Bi4Mn3ScO12 (C2, No. 5); HSE06; calculated E_gap 2.22 eV